Computed values

With r2SCAN+rVV10, we obtain for KAlBr4 [Pnna] a rms displacement along one axis at 298 K (K) of 0.189 Å, a rms displacement along one axis at 298 K (Al) of 0.160 Å and a rms displacement along one axis at 298 K (Br) of 0.191 Å.
Calculations on ZnInON [Pca21] (calculated at 600 K) with r2SCAN yield a lattice thermal conductivity of 11 W/(m K), an isotopically pure lattice thermal conductivity of 11 W/(m K), a lattice thermal conductivity in 100 nm grains of 6.7 W/(m K), a lattice thermal diffusivity of 3.8 mm²/s, an isochoric heat capacity of 2.84 MJ/(m³ K) and a heat capacity weighted anharmonic linewidth percent of frequency of 2.0.
Calculations on holes in PN2H [P212121] with HSE06+SOC yield a Seebeck coefficient at 900 K (doping 1e+18 per cm³) of 692 μV/K, a Seebeck coefficient at 900 K (doping 1e+19 per cm³) of 494 μV/K, a Seebeck coefficient at 900 K (doping 1e+20 per cm³) of 299 μV/K and a Seebeck coefficient at 900 K (doping 1e+21 per cm³) of 132 μV/K.
With r2SCAN+rVV10, we obtain for VOF3 [P21/c] a percent change of axes for 1 percent of volume (a) of 0.38, a percent change of axes for 1 percent of volume (b) of 0.49 and a percent change of axes for 1 percent of volume (c) of 0.13.
Calculations on Ag3SbSe4 [Pmn21] with r2SCAN+rVV10 yield a mean on site force constant (Ag) of 49 N/m, a mean on site force constant (Sb) of 212 N/m and a mean on site force constant (Se) of 104 N/m.
Calculations on LaIr2As2 [P4/nmm] with r2SCAN yield a rms displacement along one axis at 298 K (La) of 0.073 Å, a rms displacement along one axis at 298 K (Ir) of 0.072 Å and a rms displacement along one axis at 298 K (As) of 0.069 Å.
With r2SCAN and HSE06, we obtain for CuCr4VSe8 [F-43m] a largest shear thickness coupling k2 of 0.1 %, a largest clamped film e31f of 0.10 C/m² and a largest harvesting figure of 0.07 GPa.
Calculations on ordered CdTe0.75S0.25 [Pmn21] with r2SCAN+rVV10 yield a rms displacement at 298 K (Cd, a) of 0.152 Å, a rms displacement at 298 K (Cd, b) of 0.154 Å, a rms displacement at 298 K (Cd, c) of 0.155 Å, a rms displacement at 298 K (Te, a) of 0.134 Å, a rms displacement at 298 K (Te, b) of 0.135 Å and a rms displacement at 298 K (Te, c) of 0.134 Å.
Calculations on Mg2MnIn3S8 [C2/m] with r2SCAN yield a mean on site force constant (Mg) of 95 N/m, a mean on site force constant (Mn) of 127 N/m, a mean on site force constant (In) of 127 N/m and a mean on site force constant (S) of 118 N/m.
Calculations on electrons in cubic KCdF3 [Pm-3m] with HSE06+SOC yield a Seebeck coefficient at 600 K (doping 1e+18 per cm³) of -486 μV/K, a Seebeck coefficient at 600 K (doping 1e+19 per cm³) of -291 μV/K and a Seebeck coefficient at 600 K (doping 1e+20 per cm³) of -118 μV/K.
With r2SCAN+rVV10, we obtain for CdSnAsP [R3m] a states at Fermi level with spin-orbit coupling of 0.04 per eV per atom.
Calculations on C54 RuAl2 with r2SCAN+SOC (remark: The undoped crystal's own electrons and holes change the coefficient by 10 μV/K or more up to 10¹⁸ per cm³ at 300 K, up to 10¹⁹ at 600 K and up to 10¹⁹ at 900 K, and the second set's often at heavier doping and lower temperature too. Those values hang on the gap, and on giving electrons and holes the same relaxation time. HSE06 gives these bands a gap of 0.58 eV) yield a undoped Seebeck coefficient (a, 300 K) of 290 μV/K, a undoped Seebeck coefficient (a, 600 K) of 183 μV/K, a undoped Seebeck coefficient (a, 900 K) of 148 μV/K, a undoped Seebeck coefficient (b, 300 K) of 183 μV/K, a undoped Seebeck coefficient (b, 600 K) of 84 μV/K and a undoped Seebeck coefficient (b, 900 K) of 46 μV/K.